DFT results

HSE predicts that SrAc$_{2}$Te$_{4}$ (C2/m, monoclinic) has a theoretical energy band gap of 2.24 eV.

HSE predicts that ZrBrCl (Pnma) has a theoretical smallest valence-to-conduction band separation at the same k-point of 1.27 eV.

GGA-PBE predicts that Zr$_{3}$Co$_{3}$Ga$_{2}$Si (Amm2, orthorhombic) has a modulus of rigidity of 65 GPa and a Young's modulus E of 172 GPa.

r²SCAN gives hexagonal pentaniobium trisilicide a magnetization M of 0.00 μB/atom.

GGA-PBE predicts that K$_{3}$TaTe$_{4}$ (Cmc2$_{1}$, orthorhombic) has a cell volume per atom of 41.0 Å3/atom.

r2SCAN+rVV10 predicts that monochlorosilane (Cmc2$_{1}$, orthorhombic) has a formation energy of -0.39 eV per atom.

r²SCAN gives NpPuAs$_{3}$Te (P2$_{1}$/m, monoclinic) a cell volume per atom of 24.4 Å3/atom.

r²SCAN gives orthorhombic calcium metaplumbate a first-stage gravimetric O$_{2}$ release capacity of 1.8 %.